Calculated properties

## clean (100) surface of TiN, reaction C4H3S* + H2 → thiophene + H* at a full inhibitor layer of thiophene (bound by thiophene → C4H3S* + ½ H2; 3.9 per nm²), in-plane cell area 1.78 nm², pressure of the gas 10 Pa
transition-state theory on rev-vdW-DF2//r2SCAN+rVV10 results
remark: r2SCAN+rVV10 missed its lab check on layers' densities and losses
Arrhenius activation energy of the surface reaction starting from the adsorbed state at 250 °C: 0.54 eV
common logarithm of the forward reaction rate coefficient (per second, from the adsorbed state) at 250 °C: 6.5
base-10 logarithm of the reverse rate coefficient in s⁻¹ at 250 °C: 7.8
log10 γ (γ = reaction probability per collision) at 250 °C: -7.4

## amorphous HfO2 film surface with an areal OH density of 6.7/nm², reaction Hf(NMe2)4 → HfC8H24N4(H)* (in which the surface's O-H bond parts, with what it took from the surface in brackets; Hf(NMe2)4 = tetrakis(dimethylamido)hafnium) at a full inhibitor layer of imidazole (bound by imidazole + OH* → C3H3N2* + H2O; 3.3 per nm²), less one molecule per cell,, 1.19 nm² periodic slab model
ωB97M-V//r2SCAN+rVV10 results
remark: not checked against measurements; one patch of a glass that a learned potential made
reaction energy with the products still adsorbed, referenced to the separated reactants: -2.24 eV

## SiOCH, modeled as methylated amorphous SiO2 with 2.8 Si-CH3 and 1.4 OH per nm², reaction Ru(tmm)(CO)3 → Ru(tmm)(CO)2* + CO (Ru(tmm)(CO)3 = tricarbonyl(trimethylenemethane)ruthenium) at a full inhibitor layer of 1,3-diisopropylimidazol-2-ylidene (bound by IiPr + H* → C9H17N2*; 0.7 per nm²), in-plane cell area 1.45 nm², pressure of the gas 10 Pa
transition-state theory on r2SCAN+rVV10 results
remark: not checked against measurements; from a constrained structure, not a true saddle; one patch of a glass that a learned potential made; the slab may have a lower form; with estimated vibrations
log10 of the attempt frequency for reaction from the adsorbed state in s⁻¹ at 250 °C: 13.1
common logarithm of the forward reaction rate coefficient (per second, from the adsorbed state) at 250 °C: -11.3

## bare (110) face of tungsten, reaction Hf(NEtMe)4 → C12H31HfN4* + H* (by C-H scission; Hf(NEtMe)4 = tetrakis(ethylmethylamido)hafnium) at a full inhibitor layer of aniline (bound by aniline → C6H6N* + ½ H2; 2.7 per nm²), 1.48 nm² periodic slab model
r2SCAN+rVV10 results
Bader atomic charge of the W atom taking part in the reaction, at the transition state: 0.14 e
Bader atomic charge of the C atom taking part in the reaction, at the transition state: 0.49 e
Bader atomic charge of the H atom taking part in the reaction, at the transition state: -0.32 e